Computed values

With r2SCAN+rVV10, we obtain for LiBeP (R3m) a B0 of 80 GPa.